Within r2SCAN+rVV10, a single molybdenum adatom on Al(111) whose surface layer is a quarter Zn (remark: this method missed its lab check on metal adatoms; a lower site may have been missed; functionals disagree on its spin; the added element's arrangement is assumed; one such structure, met by chance) is found to have a free-atom-referenced adsorption energy once the atom has entered or restructured the surface of -5.624 eV.

Within r2SCAN+rVV10, a lone Ti adatom at a square-microfaceted A step on Cu(111) (remark: this method missed its lab check on metal adatoms; one such structure, met by chance) is found to have a free-atom-referenced adsorption energy once the atom has entered or restructured the surface of -4.264 eV.

a single tungsten adatom on Ta(110) whose surface layer is a quarter Ni was studied in GGA-PBEsol (remark: the same calculation in r2SCAN+rVV10 missed its lab check on metal adatoms; the added element's arrangement is assumed; one such structure, met by chance), where its free-atom-referenced adsorption energy once the atom has entered or restructured the surface equals -8.648 eV.